[HSE06] Ca3Hf2S7 (I4/mmm): calculated smallest direct gap = 1.661 eV, m_h* (harmonic average over directions) = 0.632 m_e
[LDA] K3AuS2 (R32): electron band mass = 0.52 m_e
[HSE06+D3] orthorhombic In2Te3 (diindium tritelluride) (Cmc21), +1% biaxial strain in the (001) plane, other dimensions held: calculated band gap E_g = 0.80 eV; vs lab value: unstrained In2Te3 (α, F-43m): band gap = 1.12 eV (thermal gap, Hall effect)
[r²SCAN] Rh5PtNi4 (P3m1), -3.6% uniaxial strain along [0001] (remark: doubtful): cell volume per atom = 12.8 Å³/atom
[MACE-MPA-0 (machine-learned potential)] orthorhombic MnGe3S4 (Pmmm) (remark: not the ground state; without LO-TO splitting): highest-frequency Γ mode without LO–TO splitting = 240 cm^-1
[HSE06] NbPdSi (Pnma), +2% biaxial strain in the (001) plane, other dimensions held: calculated band gap E_g = 0.00 eV
[r²SCAN] tetragonal Cd3SnSe4 (I4/mmm), -2% biaxial strain in the (001) plane: density of states within about 0.2 eV of the Fermi energy = 0.141 states/eV per atom, elastic strain energy = 8.632 meV atom⁻¹, average of the two in-plane principal stresses (tension taken as positive) = -2.805 GPa
[PBE0] tetragonal TiHgCu2S4 (I-42m), +0.75% uniaxial strain along [100]: calculated smallest direct gap = 2.169 eV
[PBEsol] B2 uranium monoarsenide: net magnetization = 1.32 μB/atom
[PBEsol] orthorhombic Ag3RbBr6 (Cmmm): ΔH_f = -0.68 eV/atom
[SG4] orthorhombic ZnCaBaP2 (Cmc21): electron band mass = 0.31 m_e
[HSE03] hexagonal Mg6FeGe2 (P-62m), -3% biaxial strain in the (11-20) plane: density of states within about 0.2 eV of the Fermi energy = 0.280 states/eV per atom, spin polarization P close to the Fermi level = -20.30 %, highest spin magnetic moment among all atomic sites = 3.082 μB
[LDA] trigonal PbInScCl6 (P312), on the lattice of ScInPbBr6: calculated smallest direct gap = 3.317 eV
[r²SCAN] tetragonal NiPt2Lu (P4/mmm): net magnetization = 0.13 μB/atom
[PBEsol] rhombohedral Al2Mg3O6 (R3m): cell volume per atom = 10.5 Å³/atom
[HSE06] cubic Cs6TeSO8F2 (F-43m), -3% biaxial strain in the (111) plane: calculated smallest direct gap = 4.225 eV, elastic strain energy = 7.028 meV atom⁻¹, average of the two in-plane principal stresses (tension taken as positive) = -1.419 GPa